Simulation summary

- Co3NiAl4 (P4/mmm, #123), neutral aluminum vacancy (next to 8 Co), 32-atom cell: DFT (r2SCAN) spin polarisation of the electronic states near the Fermi level 18.34 %
- Ge4SnSiN8 (R3m, #160): DFT (PBEsol) ρ 6.383 g/cm3, ⟨d_NN⟩ 1.901 angstrom, lattice parameter along the a axis 5.853 angstrom, lattice constant c 14.45 angstrom, mean Si–neighbor distance (4 nearest neighbors) 1.826 angstrom, mean Sn–neighbor distance (4 nearest neighbors) 2.102 angstrom
- wolframite-type scandium niobate (P2/c, #13), substitutional iridium impurity at the niobium site, 1 in 4: DFT (r2SCAN) total magnetic moment per cell 2 μ_B, maximum spin magnetic moment on a single atom 0.934 μ_B
- LaTaN2O (Fmmm, #69): MACE-MPA-0 (machine-learned potential) volume 13 Å³ per atom
- Hf2VN3 (P-3m1, #164), substitutional titanium impurity at the vanadium site, 1 in 4: DFT (r2SCAN) (remark: doubtful) D(E) averaged from about 0.4 eV below to about 0.4 eV above E_F 0.431 states/eV per atom
- PdCuSn (I4/mmm, #139): DFT (PBEsol) volume 16 Å³ per atom
- WRh2 (Pnma, #62), (010)-oriented surface, 4.3 Å film: DFT (r2SCAN) D(E) averaged from about 0.2 eV below to about 0.2 eV above E_F 1.121 states/eV per atom
- Ag3Cu2Al2 (R3m, #160), substitutional rhodium impurity at the copper site (next to 6 Ag and 6 Cu), 1 in 8: MACE-MPA-0 (machine-learned potential) energy of substitution 0.1 eV
- ZrNi2Ge3 (I4/mmm, #139), (001)-oriented surface, 11.9 Å film: rev-vdW-DF2 D(E) averaged from about 0.2 eV below to about 0.2 eV above E_F 0.645 states/eV per atom
- CrPt4 (C2/m): DFT (PBEsol) lattice parameter along the a axis 8.658 angstrom, unit-cell parameter b 3.863 angstrom, lattice constant c 6.119 angstrom
- Pt5S4Se5Te (P3m1), neutral S-on-Se antisite (site 4 of 5), 45-atom cell, from the pure elements: HSE06+D3(BJ) (remark: doubtful: it includes the strain energy of another functional's geometry) ΔE_f 0.0 eV
- CsCrSe2 (R3m, #160): DFT (r2SCAN) compression modulus 47 GPa
- In8P3As5 (P3m1, #156), substitutional mercury impurity at the indium site (site 3 of 8), 1 in 24: DFT (LDA) (remark: doubtful) total magnetic moment per cell 0.000 μ_B, maximum spin magnetic moment on a single atom 0.000 μ_B
- AlGeTe3, 2D slab: mBEEF conduction band minimum below the vacuum level 4.1 eV
- Zr5Ru4Ni (P4/mmm): MACE-MPA-0 (machine-learned potential) (remark: without LO-TO splitting) highest-frequency Γ mode without LO–TO splitting 240 cm⁻¹
- A15 trivanadium silicide (Pm-3n, #223): DFT (PBEsol) D(E) averaged from about 0.4 eV below to about 0.4 eV above E_F 1.251 states/eV per atom